First-principles data

H/Si0.5Ge0.5(100)-(2×1) with two H per dimer, one on each atom, Cl atom (in Cl5Si2; bonded to Si; one of 5 alike) of the adsorbed product of the step Si-H* + Si2Cl6 → Si-Si(SiCl3)Cl2* + HCl (SiCl3 = trichlorosilyl), adsorption density 0.82 nm⁻² by r2SCAN on r2SCAN+rVV10 geometries (remark: one random arrangement of the alloy; the product may have lower forms) => atoms-in-molecules (AIM) charge on Cl in the ground state -0.73 e, final-state partial charge on Cl from Bader analysis, including the charge of the core hole 0.02 e, screening electrons gained by the adsorbate with the core hole (Bader count, which overstates charge transfer) 0.29, range of initial-state Cl 2p3/2 core-level shifts among like atoms (max − min) 0.12 eV
Pbcn HfO2 (111) slab in vacuum (5 cation layers), hkl for a 4.9 × 5.7 × 5.2 Å cell, ε_biax = -1.5%, bare by LDA on r2SCAN+rVV10 geometries (remark: not checked against measurements; it may have no barrier to the lower form; only metastable) => γ_surf (mean of both faces, relative to the equally strained crystal) 1.6 J m-2, formation energy from unstrained monoclinic (P21/c) bulk 657.6 meV per cation, absolute vacuum-level difference between the two surfaces 0.13 eV
gaseous Co(EtCp)F, name: (ethylcyclopentadienyl)fluorocobalt by G0W0@ωB97X-D3(BJ)//ωB97X-D3(BJ) (remark: not checked against measurements) => ionization energy of occupied level 37, counted from the highest, degenerate levels grouped 24.9 eV, ionization energy of occupied level 38, counted from the highest, degenerate levels grouped 27.5 eV, ionization energy of occupied level 39, counted from the highest, degenerate levels grouped 33.7 eV
breakup of surface-bound HCOOH into adsorbed HCO and OH fragments on the (211) face of iridium already carrying 1.8 CH2CHCH2 per square nanometer, A = 1.09 nm² by optB88-vdW//rev-vdW-DF2 (remark: the same calculation in rev-vdW-DF2 missed its lab check on clean surfaces' barriers; any barrier to entering the layer is left out) => Ea,app (from the gas-phase reactant) -0.64 eV